With PET-MAD corrected by r²SCAN, by classical dynamics, we obtain for Na3TaS4 (space group P-421c) (element: Na, temperature: 600, vacancies: 2) a log₁₀ of the sodium self-diffusion coefficient (or its upper limit) from molecular dynamics with a DFT-corrected interatomic potential at 600 K with 2% of Na sites vacant of -5.53 cm²/s, a log σ_ion (or upper bound) for Na at T = 600 K and 2% Na-site vacancy concentration of -0.44 log₁₀ of S/cm and a Na diffusion activation energy Ea (2% of Na sites vacant, MD with a DFT-corrected MLIP) of 0.08 eV.
Calculations on triclinic Na11Sb3S16 (space group P1, no. 1) (element: Na, temperature: 600, vacancies: 2) with PET-MAD corrected by r²SCAN, by classical dynamics yield a log₁₀ of the sodium self-diffusion coefficient (or its upper limit) from molecular dynamics with a DFT-corrected interatomic potential at 600 K with 2% of Na sites vacant of -5.10 cm²/s, a log σ_ion (or upper bound) for Na at T = 600 K and 2% Na-site vacancy concentration of -0.12 log₁₀ of S/cm and a Na diffusion activation energy Ea (2% of Na sites vacant, MD with a DFT-corrected MLIP) of 0.20 eV.